Calculations on a (100) film of ScZrIn (about 8 Å thick, with Ga for the outermost In) with TASK yield a calculated E_g of 0.0 eV.

Calculations on MgCe6Sn [P4/mmm] with r2SCAN yield a calculated E_g of 0.0 eV.

With PBEsol, we obtain for Mg2BiPO6 [Cmcm] a calculated E_g of 3.6 eV.

With HSE06, we obtain for the (100) surface of ZrMo4 [I4/m] (7.2 Å thin film) a calculated E_g of 0.0 eV.

With r2SCAN+SOC, we obtain for the (11-20) surface of CaAu2AgAl2 [P-3m1] (11.1 Å thin film) a calculated E_g of 0.0 eV.

With HSE12s, we obtain for Ag4ZnCdSi2S4Se4 [P1] a calculated E_g of 1.9 eV.

With r2SCAN, we obtain for the (100) surface of Pb3SnSe4 [I4/mmm] (12.1 Å thin film) a calculated E_g of 1.1 eV.

With HSE06, we obtain for the (110) surface of Sc3RuPt2 [P4/mmm] (9.3 Å thin film) a calculated E_g of 0.0 eV.

Calculations on CaPdSeO6 [P312] with HISS yield a calculated E_g of 4.5 eV.

With HSE03, we obtain for the (100) surface of Cs2PdHgCl6 [I4/mmm] (11.1 Å thin film) a calculated E_g of 2.5 eV.

With HSE12s, we obtain for the (11-20) surface of Fe5Co [P-3m1] (4.0 Å film) a calculated E_g of 0.0 eV.

With r2SCAN, we obtain for the (100) surface of Li2BaSiTe4 [I-42m] (3.7 Å film) a calculated E_g of 2.0 eV.

Calculations on the (001) surface of Ba2SnTe3 [C2/c] (13.6 Å thin film) with HISS yield a calculated E_g of 2.3 eV.

With HSE06, we obtain for the (001) surface of TlAt [Fm-3m] (14.0 Å film) a calculated E_g of 2.6 eV.

With LDA, we obtain for a two-dimensional (2D) nanosheet of GaAlSeS [P3m1] (2-layer) a calculated E_g of 1.5 eV.

Calculations on TaTi3P4 [C2] with r2SCAN yield a calculated E_g of 0.0 eV.

Calculations on InBi [F-43m] with PBEsol yield a calculated E_g of 0.0 eV.

Calculations on IrInO4 [P21/c] with LDA yield a calculated E_g of 0.0 eV.

Calculations on Pd2AgZn6 [P-62m] with PBEsol yield a calculated E_g of 0.0 eV.

With r2SCAN, we obtain for a sheet of Mg2MnCl6 [C2/m] (2 layers) a calculated E_g of 3.1 eV.

Calculations on Sc3RuGa2Al3 [P-62m] with r2SCAN yield a calculated E_g of 0.0 eV.

With HSE06, we obtain for the (101) surface of Hf5Fe4Cu [P4/mmm] (9.1 Å thin film) a calculated E_g of 0.0 eV.

With HSE06, we obtain for the (10-10) surface of AgGa3Al [P63mc] (7.7 Å film) a calculated E_g of 0.0 eV.

Calculations on the (001) surface of LuBiO4 [P2/c] (8.1 Å film) with r2SCAN yield a calculated E_g of 1.3 eV.

With r2SCAN-L, we obtain for WCoNi2 [I4/mmm] a calculated E_g of 0.0 eV.

Calculations on Hf2PdNiSi2 [R3m] with HISS yield a calculated E_g of 0.8 eV.

Calculations on BeMg2SeS2 [Cm] with N12-SX yield a calculated E_g of 4.1 eV.

With HSE06+D3(BJ), we obtain for NbCl4 [C2/m] a calculated E_g of 2.1 eV.

Calculations on GeTe2 [P41212] with HSE06 yield a calculated E_g of 1.1 eV. When GeTe2 (amorphous) is measured, the optical gap is 0.85 eV (film, as-deposited by vacuum evaporation, Tauc plot).

Calculations on the (100) surface of Cs2MnF2Cl4 [I4/mmm] (6.9 Å film) with HISS yield a calculated E_g of 2.7 eV.

With HSE06, we obtain for a (001) film of MgScNi (about 8 Å thick (on the ordered crystal's own axes), with In for the outermost Mg) a calculated E_g of 0.0 eV.

With HSE12, we obtain for a thin (100)-oriented layer of Hf2In5 (~10 Å thick, outermost In replaced by Zn) a calculated E_g of 0.0 eV.